Simulation summary

According to HSE06, La3SnC (space group No. 44) (with the lattice vectors of La3SnO) has a DOS within ~0.2 eV of EF of 0.595 states/eV per atom.
At the optB88-vdW level, MgScZr2N (space group No. 123) shows a DOS within ~0.2 eV of EF of 0.482 states/eV per atom.